Within r2SCAN on HSE06 geometries, In on Hf's site next to a vacancy of O in monoclinic HfO2 [P21/c] (charge 0, spin 1/2, on the O site with 3 Hf at a mean 2.08 Å, about C1 symmetry, nucleus: Hf with 6 O at 2.03 to 2.16 Å, 3.86 Å from the atom with the most spin) (remark: this charge is never the stable one; the isotropic part lacks core polarization) is found to have an isotropic ¹⁷⁷Hf hyperfine coupling a of 60.2 MHz and an axial ¹⁷⁷Hf hyperfine coupling b (A∥ = a + 2b) of 5.88 MHz.